First-principles data

* Ti₆Rh₈NiPd (I4/mmm): PET-OMat-S (machine-learned potential) shear modulus (Hill average) 53.17 GPa, Young's modulus (Hill average) 145.5 GPa, highest zone-centre vibration of the computed cell 329.5 cm⁻¹, energy of mixing from Ti3Rh4Pd and Ti3Rh4Ni in the P4/mmm structure -3.377 meV/atom, Poisson's ratio (Hill average) 0.368, longitudinal speed of sound in a polycrystal 5.307 km/s
* Mg₂Ta₂O₇ (P1̄): MACE-MPA-0 (machine-learned potential) shear modulus (Hill average) 53.77 GPa, Young's modulus (Hill average) 139.6 GPa, Poisson's ratio (Hill average) 0.298, longitudinal speed of sound in a polycrystal 5.565 km/s, transverse speed of sound in a polycrystal 2.987 km/s, elastic Debye temperature 421.4 K
* V₂MnSn₅Si (C2): PET-OMat-S (machine-learned potential) (remark: doubtful: it relaxed to a cell whose proportions differ from the given one's by over 8%) shear modulus (Hill average) 18.85 GPa, Young's modulus (Hill average) 50.01 GPa, highest zone-centre vibration of the computed cell 330.3 cm⁻¹, Poisson's ratio (Hill average) 0.327, longitudinal speed of sound in a polycrystal 3.167 km/s, transverse speed of sound in a polycrystal 1.607 km/s
* Nb₁₂Se₃S (Fm3̄): SevenNet-l3i5 (machine-learned potential) shear modulus (Hill average) 57.24 GPa, Young's modulus (Hill average) 156.2 GPa, highest zone-centre vibration of the computed cell 239.5 cm⁻¹, energy of mixing from Nb3S and Nb3Se in the Pm-3n structure -1.575 meV/atom, Poisson's ratio (Hill average) 0.365, longitudinal speed of sound in a polycrystal 5.623 km/s
* Sc5RuAu4 (P4/mmm): PET-MAD-S 1.6 (machine-learned potential) shear modulus (Hill average) 47.28 GPa, Young's modulus (Hill average) 123.9 GPa, elastic constant C11 170.8 GPa, elastic constant C12 72.05 GPa, elastic constant C13 85.54 GPa, elastic constant C33 152.6 GPa
* Ru₄Pd₄SbAs₃ (P4̄3m): PET-OMAD-S (machine-learned potential) shear modulus (Hill average) 58.87 GPa, Young's modulus (Hill average) 159.4 GPa, highest zone-centre vibration of the computed cell 266.6 cm⁻¹, energy of mixing from RuPdSb and RuPdAs in the F-43m structure 7.375 meV/atom, Poisson's ratio (Hill average) 0.354, longitudinal speed of sound in a polycrystal 5.102 km/s
* CoCuAl₁₂ (Cmmm): EAM (force field) shear modulus (Hill average) 31.76 GPa, Young's modulus (Hill average) 84.57 GPa, highest zone-centre vibration of the computed cell 294.7 cm⁻¹, energy of mixing from CuAl6 and CoAl6 in the I4/mmm structure 1.297 meV/atom, Poisson's ratio (Hill average) 0.331, longitudinal speed of sound in a polycrystal 6.145 km/s
* Zr₂SiGeO₈ (I4̄m2): DFT-HSE06 shear modulus (Hill average) 98.56 GPa, Young's modulus (Hill average) 257.4 GPa, elastic constant C11 394.2 GPa, elastic constant C12 76.56 GPa, elastic constant C13 152.1 GPa, elastic constant C33 468.4 GPa
* Co₆NiCu₃ (P3m1): MACE-MPA-0 (machine-learned potential) shear modulus (Hill average) 71.65 GPa, Young's modulus (Hill average) 188.3 GPa, elastic constant C11 292.0 GPa, elastic constant C12 150.2 GPa, elastic constant C13 83.53 GPa, elastic constant C33 306.1 GPa
* CsRb2Ag3BiSb (R3m): PET-MAD-S 1.6 (machine-learned potential) shear modulus (Hill average) 8.38 GPa, Young's modulus (Hill average) 21.60 GPa, highest zone-centre vibration of the computed cell 183.9 cm⁻¹, energy of mixing from CsRb2Ag3Bi2 and CsRb2Ag3Sb2 in the R-3m structure -0.229 meV/atom, Poisson's ratio (Hill average) 0.290, longitudinal speed of sound in a polycrystal 2.250 km/s
* AuSnSb₂ (I4̄2d): PET-MAD-S 1.6 (machine-learned potential) shear modulus (Hill average) 10.75 GPa, Young's modulus (Hill average) 30.20 GPa, elastic constant C11 58.00 GPa, elastic constant C12 50.21 GPa, elastic constant C13 48.47 GPa, elastic constant C33 62.80 GPa
* MnFe3Ni (I4mm): MEAM (force field) shear modulus (Hill average) 60.26 GPa, Young's modulus (Hill average) 160.6 GPa, elastic constant C11 191.1 GPa, elastic constant C12 136.4 GPa, elastic constant C13 145.3 GPa, elastic constant C33 206.3 GPa
* Sr₂ZnNP (P2₁/m): DFT-PBEsol shear modulus (Hill average) 35.84 GPa, Young's modulus (Hill average) 89.57 GPa, Poisson's ratio (Hill average) 0.250, longitudinal speed of sound in a polycrystal 4.898 km/s, transverse speed of sound in a polycrystal 2.829 km/s, elastic Debye temperature 337.9 K
* GaAl2N2P (P3m1): PET-OMAD-S (machine-learned potential) shear modulus (Hill average) 63.61 GPa, Young's modulus (Hill average) 164.4 GPa, elastic constant C11 212.8 GPa, elastic constant C12 89.44 GPa, elastic constant C13 72.15 GPa, elastic constant C33 300.6 GPa
* Ga₃Al₂P₂Sb₃ (Cm): PET-OMat-S (machine-learned potential) shear modulus (Hill average) 34.28 GPa, Young's modulus (Hill average) 85.43 GPa, Poisson's ratio (Hill average) 0.246, Vickers hardness (empirical estimate) 5.176 GPa, longitudinal speed of sound in a polycrystal 4.797 km/s, transverse speed of sound in a polycrystal 2.783 km/s
* K₄AuCuAs₂ (C2/m): MACE-MPA-0 (machine-learned potential) shear modulus (Hill average) 11.04 GPa, Young's modulus (Hill average) 28.40 GPa, Poisson's ratio (Hill average) 0.286, longitudinal speed of sound in a polycrystal 3.025 km/s, transverse speed of sound in a polycrystal 1.654 km/s, elastic Debye temperature 178.4 K
* FePtPdNi (I4̄m2): PET-OMat-S (machine-learned potential) shear modulus (Hill average) 99.78 GPa, Young's modulus (Hill average) 246.4 GPa, elastic constant C11 237.6 GPa, elastic constant C12 103.8 GPa, elastic constant C13 117.5 GPa, elastic constant C33 241.7 GPa
* Tl₂O₂ClBr (Pmm2): rVV10 shear modulus (Hill average) 14.59 GPa, Young's modulus (Hill average) 38.03 GPa, Poisson's ratio (Hill average) 0.303
* Pb₃SSe₂ (C2/m): DFT-r2SCAN shear modulus (Hill average) 30.21 GPa, Young's modulus (Hill average) 76.28 GPa, Poisson's ratio (Hill average) 0.262, longitudinal speed of sound in a polycrystal 3.450 km/s, transverse speed of sound in a polycrystal 1.958 km/s, elastic Debye temperature 212.2 K
* Zn₂GeSiAs₄ (I4̄): DFT-r2SCAN shear modulus (Hill average) 46.70 GPa, Young's modulus (Hill average) 115.8 GPa, elastic constant C11 117.7 GPa, elastic constant C12 51.36 GPa, elastic constant C13 53.55 GPa, elastic constant C33 115.6 GPa
* IrRh₅Al₈ (P2/m): PET-MAD-S 1.6 (machine-learned potential) shear modulus (Hill average) 71.07 GPa, Young's modulus (Hill average) 185.6 GPa, highest zone-centre vibration of the computed cell 386.4 cm⁻¹, energy of mixing from Ir3Al4 and Rh3Al4 in the R-3m structure 7.757 meV/atom, Poisson's ratio (Hill average) 0.306, longitudinal speed of sound in a polycrystal 5.838 km/s
* ZrTa₄C₃ (P6₃/mmc): MACE-MPA-0 (machine-learned potential) shear modulus (Hill average) 65.62 GPa, Young's modulus (Hill average) 180.7 GPa, elastic constant C11 396.3 GPa, elastic constant C12 225.6 GPa, elastic constant C13 147.7 GPa, elastic constant C33 373.1 GPa
* Cu3TaNbO8 (P1): DFT-r2SCAN (remark: not the ground state) shear modulus (Hill average) 55.18 GPa, Young's modulus (Hill average) 143.8 GPa, largest spin moment on one atom 0.686 μB, energy of mixing from Cu3Nb2O8 and Cu3Ta2O8 in the P-1 structure 0.279 meV/atom, Poisson's ratio (Hill average) 0.303, longitudinal speed of sound in a polycrystal 5.458 km/s
* Ga₄Se₃S (C2/m): MACE-MPA-0+D3(BJ) (machine-learned potential) shear modulus (Hill average) 22.33 GPa, Young's modulus (Hill average) 56.30 GPa, Poisson's ratio (Hill average) 0.261